Formula, Space group, Method, "Electron λ_mfp (300 K, r2SCAN) [nm]"
ScMg8N2, P-3m1, "phonons alone in r²SCAN, at 300 K", 18.5